Q: What does r2SCAN on HSE06 geometries give for the Al–Ca complex (Al_Y–Ca_Y) in C-type Y2O3 (charge 0, spin 1/2, on the Y site with 6 O at a mean 2.28 Å and the Y site with 6 O at a mean 2.28 Å, about C1 symmetry, nucleus: Y with 6 O at 2.24 to 2.35 Å, 5.0 Å from the atom with the most spin) (remark: a lower, rearranged state exists; the isotropic part lacks core polarization)?
A: The ⁸⁹Y isotropic hyperfine coupling constant is -0.55 MHz and the ⁸⁹Y dipolar hyperfine coupling constant T (A∥ = A_iso + 2T) is -0.60 MHz.

Q: What does HSE06 hybrid DFT give for the La–Y complex (La_Hf–Y_Hf) in HfO2 (Pca2_1, No. 29) (charge -1, spin 1/2, about C1 symmetry, nucleus: Y with 7 O at 2.14 to 2.40 Å, part of the defect, 2.23 Å from the atom with the most spin) (remark: this charge is never the stable one; the electron may be partly the host's own; the isotropic part lacks core polarization)?
A: The ⁸⁹Y isotropic hyperfine coupling constant is 7.85 MHz and the ⁸⁹Y dipolar hyperfine coupling constant T (A∥ = A_iso + 2T) is -0.52 MHz.

Task: estimate the r2SCAN on HSE06 geometries result for the Al–Y complex (Al_Ge–Y_Ge) in α-quartz GeO2 (charge -1, spin 1/2, about C1 symmetry, nucleus: Y with 4 O at 2.07 to 2.22 Å, part of the defect, 2.22 Å from the atom with the most spin) (remark: the isotropic part lacks core polarization).
Answer: ⁸⁹Y isotropic hyperfine coupling constant 7.92 MHz and ⁸⁹Y dipolar hyperfine coupling constant T (A∥ = A_iso + 2T) -1.86 MHz

Task: estimate the r2SCAN on HSE06 geometries result for the Al–Y complex (Al_Si–Y_Hf) in zircon-type HfSiO4 (charge -1, spin 1/2, about Cs symmetry, nucleus: Y with 8 O at 2.17 to 2.40 Å, part of the defect, 2.28 Å from the atom with the most spin) (remark: the isotropic part lacks core polarization).
Answer: ⁸⁹Y isotropic hyperfine coupling constant 4.73 MHz and ⁸⁹Y dipolar hyperfine coupling constant T (A∥ = A_iso + 2T) 0.22 MHz